DFT results

compound & space group & theory & result \\
\hline
phosphorus on the (111) surface of silicon & - & VASP (PBE) & grafting energy 0.0749 eV per site; depth of the valence band maximum below the vacuum level 5.51 eV; E$_{ea}$ 4.94 eV \\
Ba$_{2}$La$_{2}$Ac$_{2}$Rh$_{11}$ & P-3m1 & GGA-PBE & density ρ 9.79 g/cm^3; energy above the lowest-energy combination of other phases 30 meV/atom; E$_{coh}$ 5.30 eV/atom; total DOS at the Fermi energy 0.64 per eV per atom \\